Simulation summary

Ge3ZnS3Se in R3m, no. 160 was studied in PBEsol, where its formation energy from the elements equals -0.31 eV per atom. Ag5S2Cl in C2/m, no. 12 was studied in PBEsol, where its volume equals 19.2 Å^3/atom. Within HISS, Ba2SrFe3O9 in P-3m1 (+2.25% shear strain between [11-20] and [1-100]) (remark: doubtful: the cells may differ in a second way, such as a distortion that only some of them made, so their differences needn't come from the stated change) is found to have a maximum site-projected spin moment of 3.746 Bohr magnetons. Within HSE06, La2STeH2 in P-3m1, no. 164 (+3% [1-100] uniaxial strain) is found to have a volume of 20.5 Å^3/atom. In experiments on unstrained In2O3 (Ia-3), the electron mass is 0.3 m_e (density-of-states). corundum-type In2O3 in R-3c (-4.5% uniaxial strain along [1-100], other dimensions held) was studied in HSE06, where its me* equals 0.22 m0. MgCa3Si6 in Pm, no. 6 was studied in HSE06, where its D(E) averaged from about 0.2 eV below to about 0.2 eV above EF equals 0.101 states/eV per atom. Within PBEsol, Li2Ba2AsBi in P-6m2, no. 187 is found to have a volume of 29.2 Å^3/atom. Within PET-OMat-S (machine-learned potential), Cd4Mg2Se4TeS in Cm, no. 8 is found to have a formation energy from the elements of -0.79 eV per atom.